Computed values

HISS run on TaPt₂Al₅ (space group I4/mmm, No. 139), using the TaNi₂Al₅ cell parameters finished: calculated band gap E_g = 0.00 eV
optB88-vdW run on CrMo₃ (space group Fm-3m, No. 225), at 5 gigapascals finished: Poisson's ratio (Voigt–Reuss–Hill average) = 0.314, polycrystalline longitudinal elastic wave velocity v_l = 6.677 km s⁻¹, v_t (polycrystal) = 3.474 km s⁻¹, Debye temperature from elastic constants = 473.5 K
r²SCAN+SOC run on Cu₂FeAl (space group Fm-3m, No. 225) (remark: not the ground state) finished: magnetic moment per atom = 0.74 μB per atom
r²SCAN run on C₃H₁₂AlN (space group R3m, No. 160), under biaxial strain of +2.4% in the (11-20) plane finished: CBM effective mass = 1.52 m_0
MACE-MPA-0 (machine-learned potential) run on TiNbNiSi₃ (space group Amm2, No. 38) finished: lowest zone-center optical phonon frequency (negative if imaginary) = 109.4 cm-1
r²SCAN run on Ba₂SnTiO₆ (space group Fm-3m, No. 225) finished: crystal density = 6.635 g/cm3, nearest-neighbor distance averaged over all atoms = 2.173 Å, a-axis length = 8.132 Å, average nearest-neighbor distance at the 12-coordinate Ba site = 2.876 Å
MACE-MPA-0 (machine-learned potential) run on Sc₃PtCu₂ (space group P4/mmm, No. 123) (remark: without LO-TO splitting) finished: maximum zone-center phonon frequency (no LO-TO splitting) = 201 cm-1
PET-OMAD-S (machine-learned potential) run on NbHf₂TaSi₄ (space group Pmmm, No. 47) finished: bulk modulus = 154 GPa